With DFT (PBEsol), we obtain for Ti$_{2}$NbBi intermetallic (P4$_{2}$/mmc, no. 131) an atomic volume of 18.3 Å³/atom.

Calculations on Sc4In2O9 (P-3c1) with r2SCAN meta-GGA yield an atomic volume of 12.0 Å³/atom.

Calculations on Bi2CdO2Se2 (P-4m2) with r2SCAN+rVV10 yield an atomic volume of 20.6 Å³/atom.

Calculations on MnRh$_{4}$In$_{3}$ intermetallic (Im$\bar{3}$m, no. 229) with r2SCAN meta-GGA yield an atomic volume of 15.9 Å³/atom.